DFT results

- ordered Ba<sub>0.75</sub>Ca<sub>0.25</sub>O(011) (Amm2, no. 38): DFT-r2SCAN (remark: may be polar) surface energy 0.47 J/m2
- Ni<sub>2</sub>Pd<sub>13</sub>(11-2) (P-1, no. 2): DFT-r2SCAN surface energy 1.53 J/m2
- Al<sub>3</sub>Hf<sub>2</sub>Mn(11-23) (R-3m, no. 166): DFT-r2SCAN surface energy 1.91 J/m2
- AsLiMn(103) (P4/nmm, no. 129): DFT-r2SCAN surface energy 0.68 J/m2
- FeIr<sub>3</sub>(10-12) (P6<sub>3</sub>/mmc, no. 194): DFT-r2SCAN surface energy 2.64 J/m2
- Ba<sub>5</sub>O<sub>13</sub>Ru<sub>2</sub>Sc<sub>2</sub>(010) (Cmcm, no. 63): DFT-r2SCAN surface energy 0.48 J/m2
- CrO<sub>5</sub>Pb<sub>2</sub>(310) (C2/m, no. 12), no spin: r2SCAN+rVV10 surface energy 0.48 J/m2
- BCuSSe(010) (Cc, no. 9): DFT-r2SCAN surface energy 0.27 J/m2
- BaMgS<sub>2</sub>(102) (Pnma, no. 62): r2SCAN+rVV10 surface energy 0.69 J/m2
- Fe<sub>8</sub>Nb<sub>3</sub>Zr(01-12) (P3m1, no. 156): DFT-PBEsol surface energy 3.06 J/m2
- chalcopyrite As<sub>2</sub>SnZn(110): r2SCAN+rVV10 surface energy 0.80 J/m2
- LiGaBr4 (P21/c), (10-2) surface: r2SCAN+rVV10 surface energy 0.17 J/m2
- AlCo<sub>4</sub>Fe<sub>2</sub>Ge(112) (P4/mmm, no. 123): DFT-r2SCAN surface energy 2.33 J/m2
- CaPb<sub>2</sub>Po<sub>2</sub>SnTe<sub>2</sub>(001) (Pmmm, no. 47): r2SCAN+rVV10 surface energy 0.37 J/m2
- Nb3Ni (Pm-3n), (321) surface, no spin: DFT-r2SCAN surface energy 2.52 J/m2
- BaAu2S2 (I41/amd), (103) surface: DFT-r2SCAN surface energy 0.44 J/m2
- CN<sub>2</sub>Na<sub>2</sub>(20-1) (C2/m, no. 12): DFT-r2SCAN surface energy 0.37 J/m2
- HLiO(001) (P4/nmm, no. 129): DFT-r2SCAN surface energy 0.10 J/m2
- BeLiP(001) (P4/nmm, no. 129): DFT-r2SCAN surface energy 0.43 J/m2
- CaLaMnC2 (Pnma), (011) surface: DFT-r2SCAN surface energy 0.94 J/m2
- MnFeF5 (Pnma), (201) surface: r2SCAN+U surface energy 0.41 J/m2
- CuLuO<sub>3</sub>(310) (Cmc2<sub>1</sub>, no. 36): r2SCAN+U surface energy 0.82 J/m2
- Bi2Mg9Te6 (C2), (001) surface: r2SCAN+rVV10 surface energy 0.34 J/m2
- Ni2Pd3 (I4/mmm), (001) surface: DFT-r2SCAN surface energy 1.64 J/m2
- Mn<sub>7</sub>Nb<sub>3</sub>V<sub>2</sub>(100) (P4/mmm, no. 123): DFT-r2SCAN surface energy 2.16 J/m2
- W2MnB2 (P4/mbm), (221) surface: DFT-r2SCAN surface energy 3.41 J/m2
- TcZr(110) (Pm-3m, no. 221): DFT-r2SCAN surface energy 2.35 J/m2
- As<sub>4</sub>CdCu<sub>3</sub>(301) (I-42m, no. 121): r2SCAN+rVV10 surface energy 0.23 J/m2
- LiFe4N4 (P-43m), (110) surface: DFT-r2SCAN surface energy 0.87 J/m2
- MnFe6 (P-6m2), (30-31) surface: DFT-r2SCAN surface energy 2.07 J/m2
- Sr2HfS3 (P63/mmc), (21-30) surface: r2SCAN+rVV10 surface energy 0.88 J/m2
- Ag2CdSiSeS3 (Cm), (111) surface: DFT-r2SCAN surface energy 0.40 J/m2